Calculated properties

Formula, Space group, Theory, Calculated absorption onset relative to the band gap [eV], Direct-transition absorption onset at α = 10 × 10⁴ cm⁻¹ [eV], Absorption coefficient at 589 nm from direct transitions [per μm], Ideal PCE at 0.5 μm absorber thickness (direct transitions only) [%]
orthorhombic Ca3As4, No. 43, r²SCAN+rVV10 shifted to the HSE06 gap, 0.42, 1.69, 28, 21.4